We ran r2SCAN on VCo₂Rh in P4/mmm, no. 123 and found that its shortest Co–Co distance is 2.53 Å and its NN V–Rh separation is 2.53 Å.
We ran r2SCAN+rVV10 on C6H14Cl6N2Pt in R-3m and found that its cell volume per atom is 10.9 Å³ per atom.
We ran HSE06 on Na2CuSi4O10 in P-1 and found that its computed smallest direct gap is 4.66 eV.
We ran r2SCAN+U on K3Ni2SbO6 in C2/m and found that its me* is 0.43 m_e.
When C₁₄H₁₃ClCuN₂O₆ in P1̄, no. 2 is calculated with r2SCAN+rVV10, the 2p-projected electron count per C site in the occupied bands is 2.6, the occupied C 2p band centre relative to the VBM is -5.42 eV, the 2p-projected electron count per O site in the occupied bands is 4.7, the occupied O 2p band centre relative to the VBM is -3.91 eV, the 3p-projected electron count per Cl site in the occupied bands is 5.6 and the occupied Cl 3p band centre relative to the VBM is -1.45 eV.
When Fr₂YAgF₆ in Fm3̄m, no. 225 is calculated with r2SCAN, the ΔHf is -3.19 eV/atom.
We ran r2SCAN on NiRh2InC in P4/mmm and found that its avg. Bader charge (Ni) is 0.29 e, its avg. Bader charge (Rh) is -0.10 e, its avg. Bader charge (In) is 0.75 e and its avg. Bader charge (C) is -0.85 e.
We ran r2SCAN on PtZn2 in Pnma and found that its avg. Bader charge (Pt) is -0.96 e and its avg. Bader charge (Zn) is 0.48 e.
When Mn₂Pt₉Zn in P4/mmm, no. 123 is calculated with r2SCAN, the mean Mn Bader volume is 9.5 Å³, the mean Pt Bader volume is 16.6 Å³ and the mean Zn Bader volume is 9.8 Å³.
We ran r2SCAN on ScNiPdGa in F-43m and found that its cell volume per atom is 14.7 Å³ per atom.
We ran r2SCAN on LaMgAg in P6̄2m, no. 189 and found that its σ_abs/V for a small spherical nanoparticle in water at λ = 400–700 nm is 26 μm²/μm³ and its σ_abs/V for a small spherical nanoparticle in water at λ = 700–1350 nm is 5.1 μm²/μm³.
When Nb₂Fe₃Ge in R3̄m, no. 166 is calculated with r2SCAN, the ΔHf is -0.23 eV/atom.
When EuCu₅Al₇ in Imm2, no. 44 is calculated with r2SCAN, the magnetization M is 0.00 μ_B/atom.
We ran r2SCAN+rVV10 on SrCuMnTe₃ in Cmcm, no. 63 and found that its Mn-site μ_spin magnitude (incl. SOC) is 4.25 Bohr magnetons and its total spin moment (SOC included) is 4.17 μB per formula unit.
When Ru₃PdGa₄ in Pmmm, no. 47 is calculated with r2SCAN, the imaginary part of the dielectric constant due to interband transitions at 3 eV is 13 and the imaginary part of the dielectric constant due to interband transitions at 5 eV is 6.3.
When Cs2RbCuF6 in Fm-3m is calculated with r2SCAN, the convex hull distance ΔE_hull is 0.0 meV atom⁻¹, the E_coh is 3.71 eV/atom and the density ρ is 4.64 g/cm³.